Within DFT-PBEsol, Pd12Pt3Fe (P4/mmm) is found to have an electronic DOS in a window of about ±0.4 eV centered on the Fermi energy of 1.422 states/eV per atom, a degree of spin polarisation around E_F of -7.86 % and a maximum local spin moment of 3.260 μ_B.
Within DFT-r2SCAN, Ni9CoIn2 (P4/mmm) is found to have an electronic DOS in a window of about ±0.4 eV centered on the Fermi energy of 0.861 states/eV per atom, a degree of spin polarisation around E_F of -63.96 % and a maximum local spin moment of 2.167 μ_B.
Within DFT-PBEsol, Co7LuCa2P3 (I-4m2) is found to have an electronic DOS in a window of about ±0.4 eV centered on the Fermi energy of 1.169 states/eV per atom, a degree of spin polarisation around E_F of -22.57 % and a maximum local spin moment of 1.044 μ_B.
Within optB88-vdW, ordered ZrSe0.5S0.5 (Ama2) is found to have an electronic DOS in a window of about ±0.4 eV centered on the Fermi energy of 0.598 states/eV per atom.
Within BLYP, ordered Hf0.5Ti0.5AuCuIn (I-4) is found to have an electronic DOS in a window of about ±0.4 eV centered on the Fermi energy of 0.747 states/eV per atom.
Within DFT-r2SCAN, TiVHf2O8 (C222) is found to have an electronic DOS in a window of about ±0.4 eV centered on the Fermi energy of 0.263 states/eV per atom, a degree of spin polarisation around E_F of 99.49 % and a maximum local spin moment of 1.014 μ_B.
Within WC, AuScHg (P-62m) is found to have an electronic DOS in a window of about ±0.4 eV centered on the Fermi energy of 0.691 states/eV per atom.
copper molybdate-III was studied in DFT-PBEsol (remark: not the ground state; doubtful), where its electronic DOS in a window of about ±0.4 eV centered on the Fermi energy equals 0.228 states/eV per atom, its degree of spin polarisation around E_F equals -15.15 % and its maximum local spin moment equals 0.540 μ_B.
Within r²SCAN+SOC, tungsten pentoxide (W2O5) (C2/c) (-3% biaxial strain in the (001) plane) is found to have an electronic DOS in a window of about ±0.4 eV centered on the Fermi energy of 0.309 states/eV per atom.
Ti3Rh5Al4 (Pmm2) was studied in DFT-PBEsol, where its electronic DOS in a window of about ±0.4 eV centered on the Fermi energy equals 0.593 states/eV per atom.
Within mTASK, Sn2W2S3Se5 (P3m1) is found to have an electronic DOS in a window of about ±0.4 eV centered on the Fermi energy of 0.215 states/eV per atom.
TaSn3SSe7 (P3m1) (+0.5% biaxial strain in the (0001) plane) was studied in rVV10, where its electronic DOS in a window of about ±0.4 eV centered on the Fermi energy equals 0.267 states/eV per atom, its elastic strain energy equals 0.495 meV/atom and its mean in-plane stress σ_∥ (positive = tensile) equals 0.577 GPa.
Within DFT-HSE06, Ni2CoPdSi8 (R-3m) (at 6 GPa) is found to have an electronic DOS in a window of about ±0.4 eV centered on the Fermi energy of 0.147 states/eV per atom.
NbWFe2Co8 (P-4m2) (+2.25% biaxial strain in the (100) plane) was studied in N12, where its electronic DOS in a window of about ±0.4 eV centered on the Fermi energy equals 1.423 states/eV per atom, its degree of spin polarisation around E_F equals -50.98 % and its maximum local spin moment equals 2.545 μ_B.
Within rMS-RPBEl, AlB2-type yttrium diboride (P6/mmm) is found to have an electronic DOS in a window of about ±0.4 eV centered on the Fermi energy of 0.317 states/eV per atom.
Sn3Zn3Se2Te4 (C2/m) was studied in DFT-r2SCAN, where its electronic DOS in a window of about ±0.4 eV centered on the Fermi energy equals 0.219 states/eV per atom.